First-principles data

When the (001) surface plane of tetragonal Pt2Ni [I4/mmm] (film thickness 5.5 Å) is calculated with r²SCAN, the computed band gap is 0.00 eV.
When the (110) surface of ScHfCoZn [P4mm] (9.0 Å film) is calculated with r²SCAN, the magnetic moment is 0.01 μB/atom.
We ran TM on Hf substituting for Nb in Ta3NbMo4 [P4/mmm] (1 in 4) (remark: doubtful: it includes the strain energy of another functional's geometry) and found that its substitution energy is 0.32 eV.
When the Sn_Ga defect in cubic FeCo2Ga [Fm-3m] (1 out of 8) is calculated with r²SCAN, the density of states within about 0.4 eV of the Fermi level is 0.418 states/eV per atom, the spin polarisation near the Fermi level is -13.82 %, the net spin moment of the cell is 41.75 μB and the largest spin moment on one atom is 3.001 μB.
When a (100)-oriented film of Ti2WB2 (≈9-Å-thick layer, indices in the ordered crystal's lattice basis) is calculated with SG4, the density of states within about 0.2 eV of the Fermi level is 0.622 states/eV per atom.
We ran r2SCAN+D3(BJ) on monoclinic BaBi2O4 [C2/m] and found that its volume is 19.1 Å³/atom.
We ran PBEsol on the Ga_Mn defect in a sheet of CaMnCl4 (1 out of 6) and found that its computed widest gap near the Fermi level is 0.872 eV and its computed gap between filled and empty levels is 0.482 eV.
When the (100) surface plane of tetragonal K2CdGeSe4 [I-42m] (film thickness 4.0 Å) is calculated with HSE06, the computed band gap is 2.94 eV.
We ran r²SCAN on Y2IrNi [Fm-3m] and found that its density of states within about 0.2 eV of the Fermi level is 0.532 states/eV per atom and its mean Fermi velocity is 6.192 10⁵ m/s.
We ran HSE06 on the Pb_Ag defect in orthorhombic AgMnTiS4 [Imma] (1 out of 4) and found that its net spin moment of the cell is 0.259 μB and its largest spin moment on one atom is 4.108 μB.
We ran r²SCAN on the (11-20) surface of HfTiNi2Si2 [R3m] (9.9 Å film) and found that its ionization potential is 4.12 eV.
When a sheet of ScInS3 [Cmc21] (2 layers) is calculated with LDA, the electron affinity is 4.85 eV.
When tetragonal ScMo2In4 [I4/mmm] is calculated with PBEsol, the formation energy is 0.04 eV/atom.
We ran PBEsol on a (110)-oriented film of MgTaPt2 (roughly 12 Å in thickness, outermost Mg sites occupied by In) and found that its work function is 4.69 eV.
When a neutral Li interstitial in Ga4AlP4As [I-4] (30-atom cell, from the pure elements) is calculated with HSE06 (remark: doubtful: it includes the strain energy of another functional's geometry), the formation energy is 0.87 eV.
When monoclinic CaMg3Ti4O12 [Pm] is calculated with HSE06, the mean distance from Ca to its 8 nearest neighbours is 2.417 Å and the mean distance from Mg to its 8 nearest neighbours is 2.343 Å.
We ran r²SCAN on the Al_Hg defect (site 3 of 4) in triclinic Mg2Hg4Se3Te3 [P1] (1 out of 12) and found that its substitution energy is -0.72 eV.
We ran evGW0@r2SCAN on chalcopyrite ZnSiP2 [I-42d] and found that its computed widest gap near the Fermi level is 1.810 eV and its computed gap between filled and empty levels is 1.810 eV. Experiment gives it a band gap of 2.07 eV (chalcopyrite, 298 K, pseudodirect, possibly indirect).
We ran HSE06 on the (101) surface of Hf8Sn [I4/mmm] (7.8 Å film) and found that its work function is 3.50 eV.
When a neutral Al-on-Ga antisite in Li3AlGa2O6 [C2/m] (36-atom cell) is calculated with evGW0@r2SCAN, the computed widest gap near the Fermi level is 7.650 eV and the computed gap between filled and empty levels is 7.650 eV.
When Cu4C4N4SeS3 [R3m] is calculated with PBEsol, the hole mass (harmonic mean over directions) is 0.590 m_e and the energy of mixing from CuCNS and CuCNSe in the R3m structure is 1.160 meV/atom.
We ran PBEsol on a (110)-oriented film of CrRh4 (around 13 Å thick, {210} surface in the parent cubic setting) and found that its lattice constant a is 3.757 Å, its lattice constant b is 8.372 Å, its mean distance to the nearest neighbour is 2.567 Å and its height between the outermost atoms is 11.43 Å.
When the (11-20) surface of MnHgTe2 [R-3m] (7.6 Å film) is calculated with LDA, the magnetic moment is 0.81 μB/atom.
We ran r²SCAN on the (10-11) surface of Pd2AuSi4 [R-3m] (10.0 Å film) and found that its work function is 4.91 eV.